## ClSb5Se19Y25 [C2]
r2SCAN meta-GGA results
cell length a: 13.78 Å
b-axis lattice constant: 20.61 Å
lattice parameter c: 10.16 Å

## Hf3Mo2N6Nb [R3]
r2SCAN meta-GGA results
cell length a: 5.159 Å
lattice parameter c: 17.32 Å